cubic PuRu (space group Pm3̄m), (110) surface, 7.0 Å thick / PBEsol+SOC (remark: doubtful) / net spin moment 1.95 μ_B/atom
orthorhombic HfIrGe (space group Pnma), (100) surface, 6.5 Å thick / BEEF-vdW (remark: doubtful: it includes the strain energy of another functional's geometry) / surface energy per unit area 1.98 J m⁻²
monoclinic MnFe₈Pt₃ (space group P2/m) / MS0 (remark: not the ground state) / DOS within ~0.4 eV of EF 0.728 states/eV per atom / degree of spin polarisation around EF -39.49 % / largest on-site spin moment 3.557 μB
hexagonal ordered LaNiGe₀.₅Si₀.₅ (space group P6̄m2) / DFT (r2SCAN) / DOS within ~0.4 eV of EF 0.869 states/eV per atom
Sc₂GaSn₃, slab cut parallel to the (001) plane, roughly 8 angstroms thick, using the ordered phase's crystallographic axes, outermost tin atoms replaced by germanium / MVS (remark: doubtful) / DOS within ~0.2 eV of EF 0.891 states/eV per atom
tetragonal NiAg₂Cu₄ (space group I4mm) / DFT (PBEsol) / DOS within ~0.2 eV of EF 0.372 states/eV per atom / shear modulus (VRH average) 39.71 GPa / Hill Young's modulus EH 109.7 GPa / single-crystal elastic constant C11 200.7 GPa / single-crystal elastic constant C12 113.2 GPa / single-crystal elastic constant C13 149.8 GPa
tetragonal NiAu₄Zn₃ (space group P4/mmm), (110) surface, 8.8 Å thick / hybrid DFT (HSE06) (remark: doubtful) / DOS within ~0.2 eV of EF 0.268 states/eV per atom
orthorhombic MgCdZnTe₃ (space group Imm2), (010) surface, 11.2 Å thick / PET-OMAD-S+D3(BJ) (machine-learned potential) / surface energy per unit area 0.53 J m⁻²